* tetragonal Y<sub>4</sub>RuNi<sub>3</sub> (I4/mmm), (001) biaxial strain, ε = +1.5%: HSE average DOS within approximately ±0.4 eV of the Fermi level 0.496 states/eV per atom
* hexagonal TaW<sub>2</sub>AlC<sub>2</sub> (P6<sub>3</sub>/mmc): HSE average DOS within approximately ±0.4 eV of the Fermi level 0.398 states/eV per atom
* Ga4Sb4P5As3 (Pmm2): r²SCAN average DOS within approximately ±0.4 eV of the Fermi level 0.281 states/eV per atom
* trigonal ZrVN<sub>2</sub> (P3m1): LAK average DOS within approximately ±0.4 eV of the Fermi level 0.569 states/eV per atom
* orthorhombic TiSb<sub>4</sub> (Ibam), in the TiBi<sub>4</sub> lattice: HSE06+D3(BJ) average DOS within approximately ±0.4 eV of the Fermi level 0.448 states/eV per atom
* tetragonal K<sub>2</sub>TaAlO<sub>6</sub> (P4/mmm), P4/mmm configuration, 67% heteroatomic pairs: HSE average DOS within approximately ±0.4 eV of the Fermi level 0.448 states/eV per atom
* hexagonal TaW<sub>3</sub>S<sub>8</sub> (P-6m2), in the TaW<sub>3</sub>Se<sub>8</sub> lattice: HSE (remark: doubtful) average DOS within approximately ±0.4 eV of the Fermi level 0.154 states/eV per atom
* Sr3Ca3Pb10 (C2): r²SCAN average DOS within approximately ±0.4 eV of the Fermi level 0.439 states/eV per atom
* triclinic C<sub>18</sub>H<sub>12</sub>AuS<sub>12</sub> (P-1): N12 average DOS within approximately ±0.4 eV of the Fermi level 0.132 states/eV per atom
* orthorhombic HfW<sub>2</sub>VO<sub>8</sub> (C222): GGA-PBEsol average DOS within approximately ±0.4 eV of the Fermi level 0.270 states/eV per atom
* In6P3NSb2 (P3m1): r²SCAN average DOS within approximately ±0.4 eV of the Fermi level 0.090 states/eV per atom
* ZrNbIr10 (C2/m): r²SCAN average DOS within approximately ±0.4 eV of the Fermi level 0.718 states/eV per atom, Hill shear modulus 193.5 GPa, VRH Young's modulus 484.3 GPa, ν (Hill average) 0.252, v<sub>L</sub> (polycrystal) 5.455 km/s, transverse sound velocity v<sub>t</sub> of the polycrystalline aggregate 3.143 km/s
* monoclinic Ba<sub>2</sub>Mg<sub>6</sub>PbSi<sub>2</sub> (Cm): HSE average DOS within approximately ±0.4 eV of the Fermi level 0.301 states/eV per atom
* PdSn3P4 (Amm2): vdW-DF2 average DOS within approximately ±0.4 eV of the Fermi level 0.283 states/eV per atom
* monoclinic NiVO<sub>4</sub> (P2/c), external pressure of 1.5 GPa: r²SCAN average DOS within approximately ±0.4 eV of the Fermi level 0.298 states/eV per atom, spin polarisation near the Fermi level 81.23 %, highest spin magnetic moment among all atomic sites 0.917 Bohr magnetons
* monoclinic Hf<sub>2</sub>TiPd<sub>2</sub>Ni<sub>2</sub>Sb<sub>4</sub> (Pm), external pressure of 16 GPa: SCAN average DOS within approximately ±0.4 eV of the Fermi level 0.348 states/eV per atom
* tetragonal Nb<sub>2</sub>MoAl (P4/mmm): DFT-LDA average DOS within approximately ±0.4 eV of the Fermi level 0.771 states/eV per atom
* Pd2Ni2SnGe (C2/m): rVV10 average DOS within approximately ±0.4 eV of the Fermi level 0.280 states/eV per atom
* Cr2NiAu (P4/mmm), +2.4% uniaxial strain along [110]: MN15-L average DOS within approximately ±0.4 eV of the Fermi level 1.031 states/eV per atom, highest spin magnetic moment among all atomic sites 3.664 Bohr magnetons
* monoclinic BaSnCuSe<sub>3</sub> (P2<sub>1</sub>/m): OFR2 (remark: doubtful: the average over energy may be far from the value at the Fermi level itself, and can even change the other way) average DOS within approximately ±0.4 eV of the Fermi level 0.461 states/eV per atom
* YRu4Pb6 (I-42m): revTPSS average DOS within approximately ±0.4 eV of the Fermi level 0.703 states/eV per atom
* cubic MoRu<sub>12</sub> (Im-3), under biaxial strain of +1.5% in the (001) plane, other dimensions fixed: r²SCAN average DOS within approximately ±0.4 eV of the Fermi level 1.117 states/eV per atom, ΔE vs. the undeformed cell 12.83 meV/atom, average in-plane stress (σ<sub>xx</sub> + σ<sub>yy</sub>)/2 (tensile > 0) 9.545 GPa
* Ta2Ni12AlGa (I4/mmm): r²SCAN average DOS within approximately ±0.4 eV of the Fermi level 0.363 states/eV per atom
* TaMnNiRh (I-4m2), +1.5% uniaxial strain along [001], other dimensions held: GGA-PBEsol average DOS within approximately ±0.4 eV of the Fermi level 0.846 states/eV per atom, highest spin magnetic moment among all atomic sites 2.427 Bohr magnetons, ΔE vs. the undeformed cell 3.498 meV/atom, uniaxial tensile stress (negative in compression) 5.578 GPa
* orthorhombic Pt<sub>2</sub>Al (Pnma): GGA-PBEsol average DOS within approximately ±0.4 eV of the Fermi level 0.369 states/eV per atom
* hexagonal Cr<sub>2</sub>MoVN<sub>4</sub> (P-6m2), P-6m2 configuration, 18% heteroatomic pairs: AM05 average DOS within approximately ±0.4 eV of the Fermi level 0.542 states/eV per atom
* HfTi2PdNi3P4 (Pm), +2% biaxial strain in the (001) plane, other dimensions held: AM05 average DOS within approximately ±0.4 eV of the Fermi level 0.410 states/eV per atom
* Ga4Al3N3Sb4 (R3m): SCAN+rVV10 average DOS within approximately ±0.4 eV of the Fermi level 0.241 states/eV per atom
* cubic Au<sub>6</sub>InO<sub>8</sub> (Fm-3m): GGA-PBEsol average DOS within approximately ±0.4 eV of the Fermi level 0.428 states/eV per atom
* orthorhombic Fe<sub>2</sub>AlGe (Fmm2), (010)-layered antiferromagnetic order: BEEF-vdW average DOS within approximately ±0.4 eV of the Fermi level 0.907 states/eV per atom, highest spin magnetic moment among all atomic sites 0.000 Bohr magnetons
* triclinic Ti<sub>4</sub>NbW<sub>3</sub>Cu<sub>4</sub> (P-1), external pressure of 10 GPa: HSE average DOS within approximately ±0.4 eV of the Fermi level 0.484 states/eV per atom
* monoclinic Pt<sub>10</sub>FeNi (P2/m): r²SCAN+rVV10 (remark: not the ground state) average DOS within approximately ±0.4 eV of the Fermi level 0.817 states/eV per atom, spin polarisation near the Fermi level -16.29 %, highest spin magnetic moment among all atomic sites 3.587 Bohr magnetons